| Compound | Case | Functional | Result |
|---|---|---|---|
| solute Sn(OH)₃-NHSn(OH)₃ in liquid H2O | unreacted, with the bond to be attacked shown as a dash | ωB97M-V/SMD//B3LYP-D4 | Sn(central)–N(leaving) Wiberg index 0.80; IAO net charge q(Sn) of the central atom 1.98 e; partial charge on the leaving nitrogen from intrinsic atomic orbital analysis -1.17 e; energy of the highest occupied molecular orbital -10.188 eV; lowest unoccupied MO energy (orbital may be spatially diffuse) -0.367 eV |
| second transition state in the aqueous cleavage of the Sn-N bond of Sn(OH)3-NHSn(OH)3 (a cluster model of the oxidised surface of a nitride of Sn) by HF | 3 further explicit waters, etchant at 1 mol/L, a path on which the metal first binds the new group; at this point: Sn-N breaks | ωB97M-V/SMD//B3LYP-D4 | Sn(central)–N(leaving) Wiberg index 0.07; IAO net charge q(Sn) of the central atom 2.01 e; partial charge on the leaving nitrogen from intrinsic atomic orbital analysis -0.99 e |